Calculated properties

YCuP (P6₃/mmc), neutral Y self-interstitial, 24-atom cell, from the pure elements | MACE-MPA-0 (machine-learned potential) | energy of formation 5.59 eV
LaAg3Zn2 (P6/mmm), neutral Ag-on-Zn antisite, 36-atom cell, from the pure elements | DFT-r2SCAN | energy of formation 0.35 eV
Zr3CoPtNiAl3 (P3), neutral Zr vacancy, 27-atom cell, from the pure elements | DFT-r2SCAN | energy of formation 3.82 eV
Mg₂NbRh₄In (P4/mmm), neutral Nb vacancy, 32-atom cell, from the pure elements | DFT-r2SCAN | energy of formation 3.32 eV
CaPt₃P (Pm), neutral antisite Pt on the Ca sublattice, 30-atom cell, from the pure elements | r2SCAN+SOC (remark: doubtful: it includes the strain energy of another functional's geometry) | energy of formation 3.65 eV
SrCa₅Ag₆ (P2/m), neutral Ag vacancy (next to 6 Ag, 6 Ca and 2 Sr), 24-atom cell, from the pure elements | DFT-r2SCAN | energy of formation 0.63 eV
NbAu₄Ag (P4/mmm), neutral Au vacancy (next to 8 Au and 4 Nb), 24-atom cell, from the pure elements | optB88-vdW (remark: doubtful: it includes the strain energy of another functional's geometry) | energy of formation 1.58 eV
SnGe (P-1), neutral Sn vacancy (site 2 of 3), 24-atom cell, Ge-rich | revTPSS (remark: doubtful: it includes the strain energy of another functional's geometry) | energy of formation 1.89 eV
SrLaO (P1̄), neutral Sr vacancy (12-fold site), 36-atom cell, from the pure elements | PET-OMAD-S (machine-learned potential) (remark: doubtful: it relaxed to a cell whose proportions differ from the given one's by over 8%) | energy of formation 0.84 eV
ScZr₃Rh₁₂ (P4/mmm), neutral antisite Zr on the Rh sublattice (site 4 of 5), 32-atom cell, from the pure elements | DFT-PBEsol | energy of formation -0.36 eV
LiSc₂BiO₆ (R3), neutral Bi vacancy, 40-atom cell, from the pure elements | DFT-r2SCAN | energy of formation 9.44 eV
Hg2Zn4SeTe5 (Cm), neutral Zn vacancy (site 3 of 4), 36-atom cell, from the pure elements | TM (remark: doubtful: it includes the strain energy of another functional's geometry) | energy of formation 1.98 eV
In₄GaAlN₆ (R3), neutral Cu interstitial, 24-atom cell, from the pure elements | DFT-PBEsol | energy of formation 3.37 eV
Ca₆InO₈ (Fm3̄m), neutral Kr interstitial, 30-atom cell, from the pure elements | DFT-r2SCAN | energy of formation 1.79 eV
MgPd₁₄In (P4/mmm), neutral antisite In on the Pd sublattice (site 4 of 5), 32-atom cell, from the pure elements | DFT-HSE06 (remark: doubtful: it includes the strain energy of another functional's geometry) | energy of formation -1.03 eV
MgRh₂PtB (P4/mmm), neutral B vacancy, 30-atom cell, from the pure elements | DFT-HSE06 (remark: doubtful: it includes the strain energy of another functional's geometry) | energy of formation 1.80 eV
PtRh₂S₄ (I4₁/amd), neutral S vacancy, 28-atom cell, from the pure elements | DFT-HSE06 (remark: doubtful: it includes the strain energy of another functional's geometry) | energy of formation 2.28 eV
In₃N₂P (P3m1), neutral N vacancy (site 2 of 4), 36-atom cell, from the pure elements | DFT-HSE06 (remark: doubtful: it includes the strain energy of another functional's geometry) | energy of formation 1.06 eV
BaIn₄Sb₂ (C2/m), neutral In vacancy (6-fold site), 28-atom cell, from the pure elements | PET-OMAD-S (machine-learned potential) | energy of formation 0.56 eV
HfTiNi₂Cu₂Ga₂ (P4̄m2), neutral Hf vacancy, 32-atom cell, from the pure elements | SG4 (remark: doubtful: it includes the strain energy of another functional's geometry) | energy of formation 1.18 eV
In5Ga3Te4Se4 (Cm), neutral Se vacancy (site 1 of 4), 48-atom cell, from the pure elements | HSE06+D3(BJ) (remark: doubtful: it includes the strain energy of another functional's geometry) | energy of formation 2.82 eV
Y₆Sb₂AsTe₃ (P1̄), neutral Y vacancy (next to 3 Sb and 3 Te), 36-atom cell, from the pure elements | SevenNet-0 (machine-learned potential) | energy of formation 1.48 eV
IrAg₂Zn₅ (C2/m), neutral antisite Zn on the Ir sublattice, 32-atom cell, from the pure elements | DFT-r2SCAN (remark: doubtful) | energy of formation 1.12 eV
Ba₂Ag₃In₆ (P31m), neutral In vacancy (4-fold site), 33-atom cell, from the pure elements | BEEF-vdW (remark: doubtful: it includes the strain energy of another functional's geometry) | energy of formation 0.64 eV
MgNi4Zn (F-43m), neutral Ni-on-Zn antisite, 24-atom cell, from the pure elements | DFT-HSE06 (remark: doubtful: it includes the strain energy of another functional's geometry) | energy of formation 0.93 eV
Fe₂Co (I4/mmm), neutral Co vacancy, 27-atom cell, Co-rich | r2SCAN+rVV10 (remark: doubtful: it includes the strain energy of another functional's geometry) | energy of formation 2.46 eV
K4OBr2 (I4/mmm), neutral K vacancy (14-fold site), 35-atom cell, from the pure elements | SevenNet-0+D3(BJ) (machine-learned potential) | energy of formation 2.14 eV
ScPd₅Si (P4/mmm), neutral Pd vacancy (12-fold site), 28-atom cell, from the pure elements | DFT-r2SCAN | energy of formation 1.99 eV
In₃Ga₅P₈ (Amm2), neutral P vacancy (site 2 of 5), 32-atom cell, from the pure elements | AM05 (remark: doubtful: it includes the strain energy of another functional's geometry) | energy of formation 2.54 eV
Ga₃AlP₄ (I2₁2₁2₁), neutral antisite Ga on the Al sublattice, 32-atom cell, from the pure elements | DFT-PBEsol | energy of formation 0.33 eV
Y₈GaGe₃Te₄ (R3̄m), neutral Y vacancy (next to 3 Ge and 3 Te), 32-atom cell, from the pure elements | PET-OMAD-S (machine-learned potential) | energy of formation 4.65 eV
Ba₂Ir₂SnSi (P4mm), neutral Ir vacancy, 24-atom cell, from the pure elements | DFT-PBEsol | energy of formation 1.06 eV